Simulation summary

Crystal  Space group  System  Theory  Remark  Result  lab value
In6NPSb4  No. 25  neutral vacancy on the In sublattice (next to 1 N), 24-atom supercell, referenced to the pure elements  r2SCAN+SOC  doubtful: it includes the strain energy of another functional's geometry  formation energy 3.03 eV  -
BiBr6CsLi2  No. 148  Ge dopant on a Bi site, 1/4 substitution  r²SCAN  -  net spin moment of the cell 1 μB; largest spin moment on one atom 0.244 μB  -
ordered ScSe0.8S0.2  No. 87  neutral antisite S on the Se sublattice, 30-atom supercell, referenced to the pure elements  r2SCAN+rVV10  -  formation energy -0.64 eV  -
Cl7Nb3Te  No. 164  2D slab, 2-layer-thick film  HISS  -  computed band gap 2.01 eV  -
NbTi9Zn2  No. 123  neutral vacancy on the Ti sublattice (site 1 of 4), 24-atom supercell, referenced to the pure elements  r²SCAN  -  formation energy 2.43 eV  -
Al4Pt4Sr3  No. 121  Ge dopant on an Al site, 1/12 substitution  HSE  -  substitution energy 0.18 eV  -
La2Ir4GeAs3  P-4m2  -  HSE  -  density of states within about 0.4 eV of the Fermi level 0.365 states/eV per atom  -
Al2S3  R-3  neutral S vacancy, 70-atom cell  HISS  -  computed widest gap near the Fermi level 2.427 eV; computed gap between filled and empty levels 2.427 eV  undoped Al2S3 (P61): band gap = 4.1 eV
In2GaAl3As6  P1  Tl substituting for Al (site 2 of 3), 1 in 12  DFT-LDA  -  computed widest gap near the Fermi level 0.382 eV; computed gap between filled and empty levels 0.382 eV  -
HgSSeZn  No. 6  (010) face, 6.0 Å thick film  DFT-LDA  -  ionization energy 6.00 eV  -
ordered CdSe0.8Te0.2  No. 82  (100) face, 4.9 Å thick film  GGA-PBEsol  -  surface energy 0.48 J/m²  -
indium(III) telluride  No. 1  2D slab, 1 layer thick  rVV10  -  hole mass (harmonic mean over directions) 0.334 m_e  -